r2SCAN+rVV10 predicts that a bilayer of α-In2Se3 (fourfold side down) on α-In2Se3 (fourfold side up) with its upper layer shifted 5/12 of the cell's long diagonal from AcBbA AbBcA stacking (at -2% biaxial strain, sites lettered from the bottom, anions in capitals, AcBbA BcCaB is at 1/3) (remark: not checked against measurements; a layer's own planes slip at some shifts, so it may keep its form only by symmetry) has a bilayer energy minus that of the AcBbA BcCaB stacking order of 8.54 meV per unit cell, a distance from the top atomic plane of the lower layer to the bottom atomic plane of the upper layer of 3.216 Å and a potential step ΔV (upper minus lower vacuum) of -4.0 mV.